{"compound": "GaN (hexagonal, P63mc) with 2.78% Mn occupancy on the Ga site (1.2×10²¹ cm⁻³)", "system": "neutral dopants in a periodic supercell, lattice constants fixed at the undoped r2SCAN values, 3m site symmetry, without SOC", "method": "HSE06 on r²SCAN geometries", "remark": "not checked against measurements", "CBM weight on Mn [%]": 0.4, "energy of the minority-spin conduction band edge relative to the majority-spin edge [eV]": 0.019}